{"formula": "Ge(100)-(2×1), with one H on each dimer atom", "case": "reaction Ge-H* + GaMe3 → Ge-Me* + GaHMe2 (ligand's swap with surface hydrogen), 1.28 nm² cell", "xc": "RPBE//r2SCAN+rVV10", "remark": "not checked against measurements", "barrier height referenced to the adsorbed state [eV]": 1.24, "apparent activation energy (TS relative to the separated reactants) [eV]": 1.61, "reverse barrier from the adsorbed products [eV]": 1.04, "overall activation energy, largest rise from any state to a later one, with desorption included [eV]": 1.61}
{"formula": "Si(100)-2×1 saturated with coadsorbed OH and H (one pair per dimer, all OH on one side of the row)", "case": "reaction O-H* + O-Ti(NMe2)3* → (O)2Ti(NMe2)2* + HNMe2 (later ligand exchange; following O-H* + Ti(NMe2)4 → O-Ti(NMe2)3* + HNMe2; the grafted Ti is bonded to one O of the surface), 1.18 nm² cell", "xc": "HSE06-D3(BJ)//r2SCAN+rVV10 with a CCSD(T) cluster correction", "remark": "r2SCAN+rVV10 missed its lab check on barriers; may be largely strain; the saddle covers only part of the step", "barrier height ΔE‡ [eV]": 0.29, "reverse barrier from the adsorbed products [eV]": 0.84, "overall activation energy (maximum energy increase from any state to any later state, including desorption) [eV]": 0.53}